Calculated properties

According to PBEsol, the band of the symmetric Zn-F stretch of F bonded to three Zn (mixed with the motion of the slab's own bonds; 6 modes per cell) on fluorinated wurtzite ZnO(0001), with 5.6 bridging F per nm² (1.1 nm² cell) (remark: not checked against measurements; the slab has an unscreened polarization field; less sure, as it couples to atoms that were held) has an infrared intensity per cell for polarization perpendicular to the surface of 82 km/mol.
At the r²SCAN ΔSCF on r²SCAN+rVV10 geometries level, an O atom (in CO2; bonded to C, and to Si of the surface) of reacted CO2 (turned into C2H3O2 (with CH3 from the slab, on Si)) on α-cristobalite-type SiO2(101) with 4.9 CH3/nm² attached to surface silicon atoms (coverage 0.61 per nm²) (remark: not checked against measurements; other products may be lower) shows an O 1s XPS chemical shift referenced to the O atom bonded to C in the free CO2 molecule of -3.48 eV, an initial-state term of ΔE_B(O 1s) relative to O attached to C in CO2 gas of -1.48 eV and a screening contribution to the O 1s binding energy shift with respect to O bound to C in gaseous CO2 of -2.00 eV.
According to transition-state theory on ωB97M-V//r²SCAN+rVV10, MoO2Cl2 adsorbed on a full inhibitor layer of trimethoxy(propyl)silane (bound by Si(nPr)(OMe)3 + H* → SiC5H13O2* + CH4O; 1.6 per nm²), less one molecule per cell, on a-Ta2O5 with an OH site density of 4.7 sites/nm² (1.27 nm² cell) (remark: not checked against measurements; one patch of a glass that a learned potential made; the slab has a lower form; with estimated vibrations) has an Arrhenius activation energy of molecular desorption at 400 °C of 1.18 eV, a log10 of the first-order rate constant for molecular desorption in s⁻¹ at 250 °C of 6.4, a log10 of the first-order rate constant for molecular desorption in s⁻¹ at 400 °C of 8.9 and a log10 of the first-order rate constant for molecular desorption in s⁻¹ at 550 °C of 10.5.
At the LDA level, rutile-type TiO2 with 2 substitutional Al on the Ti sublattice and 1 vacancy on the O sublattice per 12-formula-unit cell (lowest arrangement found, stress-free, space group Pm, the ideal rutile cell's axes a ≤ b) (remark: not checked against measurements) shows a lattice constant a of 4.526 angstrom, a lattice parameter b of 4.526 angstrom, a cell length c of 2.915 angstrom, a volume per formula unit of 29.85 Å³ and a max. cell-angle deviation from 90° of 1.3 deg.